Compound, Symmetry, Case, Functional, Remark, Result
rutile VO2, P42/mnm, +1% biaxial strain in the (001) plane, r2SCAN, doubtful, "density of states within about 0.2 eV of the Fermi level 0.815 states/eV per atom; energy relative to the unstrained cell 2.320 meV/atom; mean in-plane stress, positive in tension 4.354 GPa"
intermetallic InCu2, P6/mmm, -, LDA, -, density of states within about 0.2 eV of the Fermi level 0.208 states/eV per atom; mean Fermi velocity 11.54 10⁵ m/s
intermetallic DyFePd4, P-6m2, on the lattice of DyFeNi4, LAK, doubtful, density of states within about 0.2 eV of the Fermi level 0.687 states/eV per atom
FeB-type TiSi, -, +3.6% shear strain between [100] and [010], LDA (VWN), -, density of states within about 0.2 eV of the Fermi level 0.324 states/eV per atom
intermetallic Li2Ag4ZnPb, R-3m, -1.2% biaxial strain in the (0001) plane, PBE, -, "density of states within about 0.2 eV of the Fermi level 0.279 states/eV per atom; energy relative to the unstrained cell 2.003 meV/atom; mean in-plane stress, positive in tension -1.451 GPa"
lithium titanium oxide (LiTi3O6), P-3m1, -, LDA, -, density of states within about 0.2 eV of the Fermi level 0.561 states/eV per atom; spin polarisation near the Fermi level 69.76 %; largest spin moment on one atom 0.397 μB
FeBC, P63mc, -0.5% biaxial strain in the (11-20) plane, PBE, -, "density of states within about 0.2 eV of the Fermi level 0.446 states/eV per atom; spin polarisation near the Fermi level -25.80 %; largest spin moment on one atom 2.486 μB; energy relative to the unstrained cell 0.677 meV/atom; mean in-plane stress, positive in tension -2.107 GPa"
HfZrSiGe, Pm, +1% biaxial strain in the (001) plane, PBEsol, -, "density of states within about 0.2 eV of the Fermi level 0.294 states/eV per atom; energy relative to the unstrained cell 2.501 meV/atom; mean in-plane stress, positive in tension 2.491 GPa"